Ga2AlPAs2 (space group C2), Ge substituting for Ga (next to 3 As and 1 P), 1 in 12 by DFT-HSE06 → calculated widest band gap in the vicinity of the Fermi level 1.377 eV, calculated HOMO-LUMO energy gap ΔEHL 0.000 eV
CsKSb3 (space group Fmmm) by DFT-HSE06 → calculated widest band gap in the vicinity of the Fermi level 0.296 eV, calculated HOMO-LUMO energy gap ΔEHL 0.296 eV
La4MnOS6 (space group P63mc) by DFT-HSE06 (remark: not the ground state) → calculated widest band gap in the vicinity of the Fermi level 3.069 eV, calculated HOMO-LUMO energy gap ΔEHL 3.069 eV, largest on-site spin moment 4.509 μB
Hf2TiSiO8 (space group Cmm2) by DFT-r2SCAN → calculated widest band gap in the vicinity of the Fermi level 2.546 eV, calculated HOMO-LUMO energy gap ΔEHL 2.546 eV